Calculated properties

PET-OMAD-S (machine-learned potential) gives trigonal ordered W$_{0.5}$Mo$_{0.5}$N in P$\bar{3}$m1 an enthalpy of formation of -0.51 eV atom⁻¹.
RPBE predicts that Na2PdH4 in I4/mmm has an enthalpy of formation of -0.21 eV atom⁻¹.
DFT-LDA gives rhombohedral In$_{2}$Te$_{3}$ (indium(III) telluride) in R$\bar{3}$m (remark: doubtful: it includes the strain energy of another functional's geometry) an enthalpy of formation of -0.24 eV atom⁻¹. When In2Te3 (cubic, F-43m) is measured, the formation enthalpy is -191.6 kJ/mol, or -0.3972 eV/atom (298 K).
DFT (PBE) predicts that α-magnesium bismuthide in P$\bar{3}$m1 has an enthalpy of formation of -0.21 eV atom⁻¹. Experimentally, Mg3Bi2 (P-3m1) has a formation enthalpy of -126.8 kJ/mol.
DFT (PBEsol) gives rutile MoO2 in P42/mnm (remark: doubtful: it includes the strain energy of another functional's geometry) an enthalpy of formation of -1.83 eV atom⁻¹. In the lab, MoO2 (P42/mnm) shows a formation enthalpy of -1.879 eV/atom (tetragonal, TiO2 type, 298 K).
PET-OMat-S (machine-learned potential) gives FeSi-type cobalt monogermanide an enthalpy of formation of -0.21 eV atom⁻¹.
DFT (PBE) gives orthorhombic ordered In$_{0.75}$Ga$_{0.25}$As$_{0.5}$Sb$_{0.5}$ in Fmm2 an enthalpy of formation of -0.17 eV atom⁻¹.
r2SCAN meta-GGA predicts that rhombohedral ordered In$_{0.6}$Ga$_{0.4}$P$_{0.4}$As$_{0.6}$ in R3m has an enthalpy of formation of -0.40 eV atom⁻¹.
SevenNet-l3i5+D3(BJ) (machine-learned potential) gives trigonal ordered GaTe$_{0.25}$Se$_{0.75}$ in P3m1 an enthalpy of formation of -0.48 eV atom⁻¹.
PET-OMat-S (machine-learned potential) gives orthorhombic TiCoPtAl intermetallic in Pmmm (remark: doubtful: it relaxed to a cell whose proportions differ from the given one's by over 8%) an enthalpy of formation of -0.70 eV atom⁻¹.
DFT (PBE) gives monoclinic ordered In$_{1.5}$Ga$_{1.5}$BN$_{4}$ in Cm an enthalpy of formation of -0.07 eV atom⁻¹.
DFT (PBEsol) predicts that Cs3Cd2PbF9 in P-3m1 has an enthalpy of formation of -2.48 eV atom⁻¹.
r2SCAN meta-GGA gives monoclinic platinum palladium nickel silicide Pt$_{3}$Pd$_{2}$Ni$_{3}$Si$_{4}$ in Pm (remark: doubtful: it includes the strain energy of another functional's geometry) an enthalpy of formation of -0.59 eV atom⁻¹.
PET-OMAD-S (machine-learned potential) gives L11 silver antimony telluride an enthalpy of formation of -0.08 eV atom⁻¹. Experimentally, AgSbTe2 (Fm-3m) has a formation enthalpy of -44.5 kJ/mol (298 K, EMF).
rev-vdW-DF2 predicts that a sheet of RuFeBr6 in R3 (1 layer) (remark: doubtful) has an enthalpy of formation of -0.53 eV atom⁻¹.
DFT-LDA predicts that stage-2 LiC$_{12}$ (remark: doubtful: it includes the strain energy of another functional's geometry) has an enthalpy of formation of -0.03 eV atom⁻¹.